O-site vacancy near the SiO₂ (nitrided)/SiC (4H, polar faces) interface, 0.4 Å into the amorphous SiO2 from interface 1, the Si face, (0001), of 4H-SiC against nitrided SiO2, total charge 0, reaction: Si-Si + NH3 → Si-NH2 + H-Si by DFT-HSE06 (remark: one path at one site in one model; an end point may not be fully relaxed; may include a change elsewhere in the stack; more than one step, with one saddle converged; not checked against measurements) => ETS − EFS 1.26 eV
hydroxylated α-Al₂O₃(0001) termination with 15.3 μ-OH/nm², Al atom (in C4H13AlNO; bonded to H, O and N, and to 3 O of the surface) of the adsorbed product of the step O-AlH2(NEtMe2)* + H2O → O-AlH(OH)(NEtMe2)* + H2 (earlier: AlH3(NEtMe2) binds at O-H and loses H as H2), coverage 0.73 per nm² by PBEsol ΔSCF on r²SCAN+rVV10 geometries (remark: its lab check passed, but had no case like this; its calibration, in a metal, may not carry over; the product may have lower forms) => EB(Al 2p3/2) (adsorbate-free surface E_vac = 0, calibrated to one experimental line) 77.17 eV
thermal ALD of TiSi2 on Si-terminated C49-TiSi2(021) (axes a < c < b) from Ti(N(CH3)2)2Cl2, then SiH3CH3, doses: 10 Pa for 2 s then 100 Pa for 10 s, with 5 s purges by a mean-field microkinetic model on RPBE//rev-vdW-DF2 (worse than guessing on published processes) (remark: this model missed its lab check; growth from the precursor alone may be false; the model has no sink for the precursor's carbon, so any that stays limits growth; saturation is unsure, as dense layers rebuild the surface; no growth of TiSi2; that may be false, as this functional puts deposition too far uphill) => net growth per cycle of silicon at a deposition temperature of 100 °C 0.00 atoms/nm², net growth per cycle of titanium at a deposition temperature of 100 °C 0.00 atoms/nm², net growth per cycle of silicon at a deposition temperature of 200 °C 0.00 atoms/nm², net growth per cycle of titanium at a deposition temperature of 200 °C 0.00 atoms/nm², net growth per cycle of silicon at a deposition temperature of 300 °C 0.0052 atoms/nm², net growth per cycle of titanium at a deposition temperature of 300 °C 0.00 atoms/nm²
Ga-Zn-O in the amorphous phase (Ga:Zn at. ratio 1:1), Zn atom (bonded to 4 O; to 5 O without the defect; 2.39 Å from the defect) at an O vacancy holding one H (charge -1; as H on metal; the missing O was bonded to 2 Ga and 2 Zn; nearest metals Ga at 1.1 Å, Ga at 1.7 Å, Zn at 2.3 Å, Zn at 2.4 Å and Zn at 3.5 Å) by DFT-r2SCAN (remark: such values missed their lab check; a learned potential made the glass; metals trap two of the electrons) => ⁶⁷Zn C_Q 14.2 MHz, EFG asymmetry parameter η 0.68
clean Al(111), C atom (in C11H10Co2O5; bonded to O and Co; one of 5 alike) of the adsorbed product of the step CCTBA → CO* + C11H10Co2O5* (CCTBA dissociates at its Co-C bond), coverage 0.91 per nm² by RPBE ΔSCF on r²SCAN+rVV10 geometries (remark: its lab check passed, but had no case like this; the product may have lower forms) => C 1s core-level binding energy relative to EF (calibrated against one experimental peak) 286.37 eV
Cl solute at the Σ5(210)[001] STGB in bcc W, one solute atom per 0.90 nm² by DFT-PBEsol (remark: only its sign in r2SCAN was checked against measurements; the fracture surfaces are metastable) => Rice-Wang embrittlement energy per solute atom, signed negative for embrittlers and positive for cohesion enhancers, solute at its lowest-energy site on either fracture surface -4.28 eV
clean Ni(111), ordered monolayer of the carboxylic acid C11H5F17O2 (R-COOH → RCOO* + ½ H2, R = 1H,1H,2H,2H-perfluorodecyl), 3.21 molecules per nm², 1 per cell by r²SCAN+rVV10 on rev-vdW-DF2 geometries (remark: not checked against measurements; uncertain by about 0.2 μB) => change in slab spin moment due to the molecular overlayer (ferromagnetic state) 0.2 μB per molecule
zinc blende gallium antimonide [F4̄3m, no. 216], O_Sb defect, net spin 1 μB at charge 0 and 0 μB at charge -1, in a metastable form at charge -1 by DFT-r2SCAN (remark: one charge is never the lowest (negative U); from an extrapolated curve; such barriers missed their lab check, and real ones can be far lower) => classical activation energy for hole capture at charge -1, from the CC diagram 0.01 eV
Si₀.₅Ge₀.₅(100)-(2×1), with one H on each dimer atom, etch step H(g) → H (on its neighbour Si), with the surface's Ge-Si parted (the first reaction of H• near the Ge-Si dimer bond of (*Si)2(*SiH)GeH), near the site: one Si atom starts bonded to H at 1.49, Ge at 2.38, Ge at 2.39, Ge at 2.44 Å, 1.22 nm² cell by r²SCAN+rVV10 (remark: not checked against measurements; one random arrangement of the alloy) => energy of the product relative to the separated reactants -1.21 eV
non-crystalline In–Ga–Zn oxide with [In]:[Ga]:[Zn] = 2:1:2, In atom (neighbours O at 1.99, 2.02, 2.15 and 2.18 Å; nearest metal Zn at 3.09 Å; 1.69 Å from the defect) at an O vacancy (charge +2; the missing O was bonded to 2 In and 1 Zn; nearest metals In at 1.7 Å, In at 2.4 Å, Zn at 2.8 Å, Ga at 3.1 Å and Zn at 3.5 Å) by DFT-r2SCAN (remark: such values missed their lab check, which had only other elements; a learned potential made the glass) => ¹¹⁵In nuclear quadrupole coupling constant (C_Q) -446 MHz, EFG asymmetry parameter η 0.50
monoclinic zirconia, Ga_Zr defect, charge 0, spin 1/2, about C1 symmetry, nucleus: O with 1 Ga at 2.16 Å and 2 Zr at 2.28 to 2.29 Å, with the most spin by DD-PBE0 on HSE06 geometries (remark: a lower, rearranged state exists) => isotropic ¹⁷O hyperfine constant A_iso -44.5 MHz, ¹⁷O anisotropic HFCC A_aniso (A∥ = A_iso + 2A_aniso) -127 MHz, electric quadrupole interaction constant eQV_zz/h of O-17 -14.3 MHz, local spin population from Voronoi analysis 0.873 electrons
cubic ordered Mg₀.₁₂₅Zn₀.₈₇₅Se [F4̄3m, no. 216], Ta_Mg defect, an ordered alloy, in the growth that favours it most, with chemical potentials relative to the elements of -0.07 eV for Ta and -1.49 eV for Mg by r²SCAN with HSE06 band edges (remark: an unsure finite-size correction; not checked against measurements) => E_f(q = +3, EF = E_VBM) -1.03 eV